r2SCAN+U run on SrLaFeMoO₆ [No. 4] finished: volume = 13 Å³ per atom
HSE06 run on Ba₃YWAs₅ [No. 2] finished: volume = 31 Å³ per atom
r²SCAN run on YCu₂Si [No. 139] finished: volume = 17 Å³ per atom
r²SCAN run on Li₄NbO₅ [No. 15] finished: volume = 9 Å³ per atom
GGA-PBEsol run on LiMgGeNbO₆ [No. 146] finished: volume = 10 Å³ per atom
r²SCAN run on Ca₃P₂ (calcium phosphide) [No. 164] finished: volume = 27 Å³ per atom
r²SCAN run on La₆O₈(O₂) [No. 12] finished: volume = 16 Å³ per atom
r²SCAN run on Co₆CuP₄ [No. 187] finished: volume = 11 Å³ per atom
r²SCAN run on BaGa₂GeTe₅ [No. 2] finished: volume = 36 Å³ per atom
r2SCAN+rVV10 run on RuVO₅ [No. 62] finished: volume = 13 Å³ per atom
r2SCAN+U run on MgSc₂O₄ [No. 2] finished: volume = 11 Å³ per atom
r²SCAN run on CeTh2P2N2 [R-3m] finished: volume = 21 Å³ per atom
r²SCAN run on Mg₂Ta₉Be₃₆C₂₈ [No. 123] finished: volume = 8 Å³ per atom
r²SCAN run on Cu₂ScAlO₄ [No. 149] finished: volume = 11 Å³ per atom
r2SCAN+rVV10 run on PdAs₂S₄ [No. 14] finished: volume = 22 Å³ per atom
r²SCAN run on SrMg4O5 [P21/m] finished: volume = 12 Å³ per atom